Calculated properties

Compound & Space group & Case & Theory & Result \\
\hline
trigonal Sn2GeGa5 & P3m1 & lattice fixed to that of Sn2GeSi5 & DFT (PBEsol) & electronic density of states near the Fermi level (within about 0.2 eV) 0.491 states/eV per atom \\
rhombohedral CdMgSSe & R3m & - & DFT (PBEsol) & V/N 25 A^3/atom \\